Cmc21 Gd3GaO6(110) on C2/c SrSiO3(11-1) was studied in r2SCAN+rVV10, where its work of separation W_sep equals 0.94 J/m^2, its minimum interfacial distance equals 2.28 Å and its interface dipole Δ equals -0.20 eV.
Within r2SCAN+rVV10, CoSn2(110) on top of Ca2Si(001) (remark: this method failed a lab check: work of separation) is found to have a work of separation W_sep of 1.62 J/m^2.
a Nb(110) coating on WSi2(110) was studied in r2SCAN+rVV10 (remark: this method failed its lab check), where its work of separation W_sep equals 4.80 J/m^2, its min(W_sep, 2γ_metal) equals 4.80 J/m^2 and its contact angle equals 20 °.
R3m MoS2(0001) on R-3m Bi2Te2Se(0001) was studied in r2SCAN+rVV10, where its work of separation W_sep equals 0.26 J/m^2, its minimum interfacial distance equals 3.47 Å and its interface dipole Δ equals 0.14 eV.
Within r2SCAN+rVV10, HfN(100) on top of Ta4AlC3(0001) is found to have a work of separation W_sep of 2.77 J/m^2, a minimum interfacial distance of 2.74 Å and a contact potential difference of -2.70 eV.
R-3m NaYS2(10-14) on P4/nmm LaCuOS(001) was studied in r2SCAN+rVV10, where its work of separation W_sep equals 1.39 J/m^2, its minimum interfacial distance equals 2.25 Å and its interface dipole Δ equals -0.53 eV.
Within r2SCAN+rVV10, MgB2(10-10) on top of K2PtS2(011) (remark: this method failed a lab check: work of separation) is found to have a work of separation W_sep of 1.07 J/m^2.
a Ta(110) coating on YF3(111) was studied in r2SCAN+rVV10 (remark: this method failed a lab check: a work of adhesion's change between two substrates), where its work of separation W_sep equals 0.99 J/m^2, its min(W_sep, 2γ_metal) equals 0.99 J/m^2 and its contact angle equals 131 °.